Calculated properties

## H grain-boundary diffusion in fcc Ir along the Σ5 (310)[001] symmetric tilt boundary
PBEsol results
remark: the same calculation in r2SCAN missed its lab check
E_m(H_i) along [001]: 0.28 eV
E_m(H_i) along [1-30]: 0.08 eV

## H diffusion along the coincidence interface of Ru(0001) with N-terminated WC-type TaN(0001), matched at 16:13 surface cells, rotated by 13.9°, TaN strained by 2.2% and 2.2%
PBEsol results
remark: the same calculation in r2SCAN missed its lab check; an idealized interface
E_m(H_i) along [2-1-10]: 0.74 eV
E_m(H_i) along [01-10]: 0.74 eV